First-principles data

Calculations on a sheet of Mo2S3Se (Pmc21) (4 layers) with rVV10 (remark: doubtful) yield a valence band maximum below the vacuum level of 5.86 eV.
With r2SCAN meta-GGA, we obtain for neutral antisite Ti on the Ni sublattice in TiNiAl2 (P4/mmm, tetragonal) (vs. pure elements, 32 atoms/cell) an energy of formation of 2.08 eV.
With DFT-LDA, we obtain for a neutral Au-on-Bi antisite in AuNiBi (F-43m) (24-atom cell, from the pure elements) an energy of formation of 1.05 eV.
With r2SCAN+rVV10, we obtain for Si-site Fe in thortveitite-type indium disilicate (1 out of 8) a net spin magnetic moment per cell of 4 Bohr magnetons and a maximum site-projected spin moment of 3.032 Bohr magnetons.